Task: estimate the r2SCAN meta-GGA result for TlAg₂Zn₂(AsO₄)₃ [No. 142].
Answer: B0 117 GPa

Task: estimate the HSE06 hybrid DFT result for CaZn₃Al₂Ta₂O₁₂ [No. 201].
Answer: calculated electronic band gap 5.64 eV

Q: What does r2SCAN+rVV10 give for TaNi2Se3 [P21/m]?
A: The area-normalized exfoliation energy is 22.8 meV Å⁻² and the exfoliation energy excluding the vdW contribution is 4.9 meV Å⁻².

Task: estimate the the study of doping limits (r2SCAN, against HSE06's band edges) result for Cu₂GeSe₃ [No. 9].
Answer: depth of the n-type pinning level below the bottom of the conduction band -0.04 eV and p-type doping limit relative to the valence band maximum -0.67 eV

Q: What does r2SCAN meta-GGA give for the (110) surface of LiIrAl₂ [No. 225]?
A: The surface energy per unit area is 1.48 J/m².

Q: What does r2SCAN meta-GGA give for GaZr₆N₄ [No. 63]?
A: The net spin moment is 0.00 μB/atom.

Task: estimate the HSE06 hybrid DFT result for CdCN2 [R-3m].
Answer: calculated electronic band gap 3.64 eV

Task: estimate the r2SCAN meta-GGA result for the (013) surface of Zr₃AsSe [No. 62].
Answer: ΔE_ads of undissociated CO at the r²SCAN level -2.40 eV